| formula | symmetry | functional | remark | excess enthalpy over a mechanical mixture of Fd-3m Mg2SiO4 and Fd-3m Mg2GeO4 [meV/atom] |
|---|---|---|---|---|
| cubic Mg4SiGeO8 | F-43m, #216 | hybrid DFT (HSE06) | doubtful: it includes the strain energy of another functional's geometry | 4.385 |